* the third transition state in the aqueous cleavage of the In-N bond of In(OH)2(H2O)-NHIn(OH)2(H2O) (a cluster model of InN) by H3PO4, 3 further explicit waters, etchant at 1 mol/L, a path on which the metal first binds the new group; at this point: In-N breaks and H transfer: ωB97M-V/SMD//B3LYP-D4 In-N Wiberg bond order (bond to the leaving group) 0.11, intrinsic atomic orbital charge on the central In 1.59 e, intrinsic atomic orbital charge on the leaving N -1.01 e
* second transition state in the aqueous cleavage of the In-N bond of [In(OH)3-NH2]⁻ (a cluster model of InN in an alkali) by HCl, 3 further explicit waters, etchant at 1 mol/L, its parts already together, a path on which the metal first binds the new group; at this point: In-N breaks: ωB97M-V/SMD//B3LYP-D4 In-N Wiberg bond order (bond to the leaving group) 0.08, intrinsic atomic orbital charge on the central In 1.44 e, intrinsic atomic orbital charge on the leaving N -0.84 e
* InN model cluster In(OH)₂(H₂O)-NH₂ at the second transition state of its indium–nitrogen bond scission by H₃PO₄ in aqueous medium, 3 further explicit waters, etchant at 1 mol/L, a path on which the metal first binds the new group; at this point: In-N breaks: ωB97M-V/SMD//B3LYP-D4 In-N Wiberg bond order (bond to the leaving group) 0.10, intrinsic atomic orbital charge on the central In 1.60 e, intrinsic atomic orbital charge on the leaving N -0.84 e
* intermediate for In-N bond breaking in aqueous HCl etching of InN (cluster model In(OH)₂(H₂O)-NHIn(OH)₂(H₂O)), 3 further explicit waters, etchant at 1 mol/L, its parts already together, a path on which the metal first binds the new group; at this point: with the bond whole and a new group other than water on the metal: ωB97M-V/SMD//B3LYP-D4 In-N Wiberg bond order (bond to the leaving group) 0.45, intrinsic atomic orbital charge on the central In 1.44 e, intrinsic atomic orbital charge on the leaving N -1.01 e, In-Cl Wiberg bond order (new bond) 0.60
* intermediate in the aqueous cleavage of the In-N bond of In(OH)2(H2O)-NHIn(OH)2(H2O) (a cluster model of InN) by HF with H3O⁺, 3 further explicit waters, etchant at 1 mol/L, its parts already together, a path on which the metal first binds the new group; at this point: with the bond whole and a new group other than water on the metal: ωB97M-V/SMD//B3LYP-D4 In-N Wiberg bond order (bond to the leaving group) 0.44, intrinsic atomic orbital charge on the central In 1.59 e, intrinsic atomic orbital charge on the leaving N -1.00 e, In-F Wiberg bond order (new bond) 0.46
* transition state in the aqueous cleavage of the In-N bond of [In(OH)3-NH2]⁻ (a cluster model of InN in an alkali) by water, 3 further explicit waters, in pure water, hydrolysis; at this point: In-N breaks: ωB97M-V/SMD//B3LYP-D4 In-N Wiberg bond order (bond to the leaving group) 0.08, intrinsic atomic orbital charge on the central In 1.56 e, intrinsic atomic orbital charge on the leaving N -0.84 e
* transition state in the aqueous cleavage of the In-N bond of In(OH)2(H2O)-NH2 (a cluster model of InN) by acid hydrolysis with H3O⁺, 3 further explicit waters, etchant at 1 mol/L, hydrolysis; at this point: In-N breaks: ωB97M-V/SMD//B3LYP-D4 In-N Wiberg bond order (bond to the leaving group) 0.11, intrinsic atomic orbital charge on the central In 1.62 e, intrinsic atomic orbital charge on the leaving N -0.84 e
* second transition state in the aqueous cleavage of the In-N bond of [In(OH)3-NH2]⁻ (a cluster model of InN in an alkali) by HF2⁻, 3 further explicit waters, etchant at 1 mol/L, a path on which the metal first binds the new group; at this point: In-F forms: ωB97M-V/SMD//B3LYP-D4 (remark: continuum solvation is poor at so high a charge) In-N Wiberg bond order (bond to the leaving group) 0.32, intrinsic atomic orbital charge on the central In 1.53 e, intrinsic atomic orbital charge on the leaving N -0.81 e, In-F Wiberg bond order (forming bond) 0.09